Calculated properties

formula	space group	system	method	result
PbCdSSe	R3m	-	SevenNet-l3i5 (machine-learned potential)	bulk modulus 47 GPa
Ni2MgSn	Fm-3m	-	revPBE	DOS within ~0.2 eV of EF 0.498 states/eV per atom; mean magnitude of the group velocity on the Fermi surface 6.456 10⁵ m/s
ordered In0.75Ga0.25Te0.5Se0.5	Cm	uniaxial [100] strain of -1.5%, laterally clamped	r²SCAN+rVV10	calculated minimum direct band gap 0.421 eV
cubic strontium titanium trioxide	Pm-3m	-3% biaxial strain parallel to (111)	rigid-ion Morse (force field)	elastic strain energy 27.76 meV/atom; average in-plane stress (σxx + σyy)/2 (tensile > 0) -12.96 GPa
MgGaSe2I	P2/m	-	GGA-PBEsol	atomic volume 27 Å^3/atom
TiNb2CN2	P3m1	-	SCAN	DOS within ~0.2 eV of EF 0.432 states/eV per atom
ordered Cd0.4Zn0.6S0.6Se0.4	R3m	-	GGA-PBEsol	atomic volume 23 Å^3/atom
ordered MgS0.625Se0.375	P3m1	-	PBE+D3(BJ)	CBM effective mass 0.24 m_e
TaNb5As3P3	Cm	shear strain of +3.6% between the [010] and [001] directions	RPBE	DOS within ~0.4 eV of EF 0.285 states/eV per atom
ordered InP0.5As0.5	Pmn21	-	r²SCAN	atomic volume 27 Å^3/atom
La4Y2O9	R3	-	HSE	calculated band gap 5.5 eV
YCu4In	F-43m	-	LDA	atomic volume 15 Å^3/atom
InB3P4	R3m	at a pressure of 3 GPa	GGA-PBE	unit cell dimension a 3.148 Å; cell parameter along the c axis 40.01 Å; density 3.935 g/cm3; avg. NN distance rNN 2.025 Å
HfSeTe	-	two-dimensional crystal	optB88-vdW	calculated band gap 0.0 eV
ordered Mg0.5Hg0.5Se	R3m	under biaxial strain of +1.6% in the (0001) plane, other dimensions fixed	MACE-MPA-0 (machine-learned potential)	minimum optical phonon frequency ω_min at the Γ point (imaginary modes negative) 39.11 cm-1
ordered HfSe1.75Te0.25	Cm	-	optB88-vdW	E_f -1.4 eV per atom